Computed values

[DFT (PBE)] Y4P2Se3 (space group P-43m): average electron effective mass = 0.21 m₀
[DFT (PBE)] ordered PtSe0.75S0.25Te, 2D sheet: average electron effective mass = 2.28 m₀
[rVV10] Ti4PdPt3Si4 (space group P-43m): average electron effective mass = 0.52 m₀
[DFT (PBEsol)] Ga5AlP3As3 (space group Pm) (remark: doubtful): average electron effective mass = 0.31 m₀
[DFT-LDA] 4H-cadmium diiodide: average electron effective mass = 0.38 m₀
[DFT (PBE)] La2O2Bi2Se3S, sheet: average electron effective mass = 0.13 m₀
[DFT (r2SCAN)] Al5InP6 (space group Cm) (remark: doubtful): average electron effective mass = 0.33 m₀
[revTPSS] diarsenic triselenide, 2D sheet: average electron effective mass = 0.95 m₀
[revPBE] ordered Ba0.5Sr0.5Zr0.5Ti0.5O3 (space group Pmmm): average electron effective mass = 0.63 m₀
[DFT-LDA] In2Al5AsSb6 (space group Cm): average electron effective mass = 0.06 m₀
[PBE+D3(BJ)] MoSTe (space group R3m), 2D sheet, 1L (remark: doubtful): average electron effective mass = 0.66 m₀
[DFT-LDA] lanthanum scandium oxide (space group C2/m): average electron effective mass = 1.34 m₀
[DFT (PBEsol)] ordered Cs0.5K1.5Se2.5S0.5 (space group P1): average electron effective mass = 0.57 m₀
[DFT (r2SCAN)] beta-zirconium chloronitride: average electron effective mass = 0.81 m₀
[MS2] ordered LiTa0.5Nb0.5O3 (space group R3) (remark: doubtful): average electron effective mass = 1.27 m₀
[rVV10] ordered In0.5Ga0.5S (space group P63mc): average electron effective mass = 0.12 m₀
[DFT (r2SCAN)] Li2HCl (space group R-3m): average electron effective mass = 0.48 m₀
[r²SCAN+D3(BJ)] copper monoiodide-V, 2D sheet, 5 monolayers: average electron effective mass = 0.24 m₀
[PBE+D3] 2H-SnS2 (space group P-3m1), sheet, 2 layers: average electron effective mass = 0.38 m₀
[BLYP+D3] ordered Ga0.2Al0.8P (space group I-4m2) (remark: doubtful): average electron effective mass = 0.36 m₀
[r²SCAN+rVV10] ordered Sn0.25Ge0.75S0.5Se0.5 (space group Pm): average electron effective mass = 0.36 m₀
[DFT (PBE)] ordered Mg0.5Zn0.5GeO3 (space group R3): average electron effective mass = 0.27 m₀
[DFT (r2SCAN)] Ba2SnPbS4 (space group P21): average electron effective mass = 0.38 m₀
[PW91] Pb5SSe2Te2 (space group R3m): average electron effective mass = 0.13 m₀